La2MgSiO6 (C2/m, #12) by PBEsol (remark: without LO-TO splitting) => highest phonon wavenumber at q = 0 (without LO–TO splitting) 756 cm-1